Zn₅MnO₁₀B₂ (Pmc2₁); r²SCAN+U; calculated full band gap of the gapped spin channel 1.87 eV
Re₂Sm (P6₃/mmc); r2SCAN; g(EF) 0.78 per eV per atom